Calculated properties

formula; case; theory; remark; result
glassy Ga2O3; "O atom (bonded to 3 Ga; 3.25 Å from the defect) at interstitial H (charge -1; as a hydroxyl; nearest metals Ga at 2.5 Å, Ga at 2.5 Å, Ga at 2.8 Å, Ga at 2.9 Å and Ga at 3.1 Å)"; HSE06 on r²SCAN geometries; "such values missed their lab check; a learned potential made the glass; metals trap two of the electrons"; ¹⁷O QCC (C_Q) 6.12 MHz
Sc diffusion along the Σ11 [1-10] symmetric tilt boundary with a (113) boundary plane in fcc Rh; -; r²SCAN; this method missed its lab check; E_seg relative to the most stable bulk Rh site (negative = bound) -0.24 eV
additional H atom in a-W2C; average over simulation cells, zero-point energy not included; r²SCAN; "not checked against measurements; a learned potential made the glass"; ΔE_sol per atom from H2(g) at the lowest-energy site -0.07 eV
aqueous cleavage of the Si-As bond of SiF3-AsH2 (a cluster model of arsenic-doped silicon) by HF; microsolvated by 3 extra waters, 1 mol/L etchant, associative route; ωB97M-V/SMD//B3LYP-D4; "this method missed its lab check; a structure keeps a stray imaginary mode"; electronic energy ΔE of the product complex referenced to the free reactants -114.5 kJ/mol
transition state in the aqueous oxidation of the Si-H bond of SiH-H on an edge of a ten-atom cage cut from silicon and capped with H, as on a (100) face (a cluster model of silicon) by H2O2 with HCl; "3 further explicit waters, etchant at 1 mol/L, its parts already together, one-step oxidation; at this point: Si-O forms, H-O forms, Si-H breaks, O-O breaks and H transfer"; ωB97M-V/SMD//B3LYP-D4; probably too high, as this functional overestimates saddles with a long O-O bond; "Wiberg bond order (WBO) of the silicon–hydrogen bond to the leaving group 0.67; IAO partial charge of the central Si 0.29 e; IAO charge on the leaving H -0.02 e; Wiberg bond index of the forming Si–O bond 0.11"
alpha-aluminum(III) oxide; La_Al–C_Al complex, charge -2, spin 1/2, about C1 symmetry, nucleus: O with 3 Al at 1.77 to 1.83 Å, 2.43 Å from the atom with the most spin; HSE; -; local p-channel spin population (PAW-sphere projection) 0.043 electrons
amorphous In-Zn-O with In:Zn = 5:1; O atom (bonded to 3 In and 1 Zn at 2.03 to 2.24 Å), melt-quench model no. 7, without defects; LAK on r²SCAN geometries; "such values missed their lab check; a learned potential made the glass"; ¹⁷O QCC (C_Q) 2.59 MHz
the reaction NH3* + Cl* → NH2* + HCl* on Al-terminated NiAl(100); -; optB88-vdW//rev-vdW-DF2; "the same calculation in rev-vdW-DF2 missed its lab check; a lower minimum lies just before the saddle; a reactant or product has no intact minimum"; E_TS − E_IS, with the reactants adsorbed separately as the initial state 1.76 eV